Ge7Si9 (#6) / r²SCAN shifted to the HSE06 gap / zero-frequency electronic refractive index 3.50 / high-frequency dielectric constant 12.2 / refractive index at 589 nm 4.10 / birefringence in the long-wavelength limit 0.012 / birefringence (λ = 589 nm) 0.030 / direct absorption onset at α = 1 μm⁻¹ 2.34 eV